| Formula | System | Method | Result |
|---|---|---|---|
| wurtzite aluminium nitride | S–vacancy defect pair (SN–VN), charge +1, spin 1/2, about C1 symmetry, nucleus: Al with 2 N at 1.87 to 1.88 Å and 1 S at 2.27 Å, with the most spin | HSE06 | ²⁷Al nuclear quadrupole coupling constant (NQCC) 10.1 MHz; asymmetry parameter of the electric-field-gradient (EFG) tensor 0.36; integrated spin magnetization in the atom's Voronoi volume 0.206 electrons; spin-up minus spin-down s occupation in the atom's PAW sphere 0.031 electrons; p-orbital spin population in the atom's PAW sphere 0.045 electrons; integrated d spin density inside the atomic PAW sphere 0.015 electrons |
| theta-aluminium oxide | Hf–vacancy defect pair (HfAl–VAl), charge -1, spin 1/2, on the Al site with 4 O at a mean 1.77 Å and the Al site with 6 O at a mean 1.93 Å, about Cs symmetry, nucleus: Al with 6 O at 1.84 to 1.97 Å, part of the defect, 3.48 Å from the atom with the most spin | PBEsol on HSE06 geometries | ²⁷Al nuclear quadrupole coupling constant (NQCC) 3.78 MHz; integrated spin magnetization in the atom's Voronoi volume 0.000 electrons |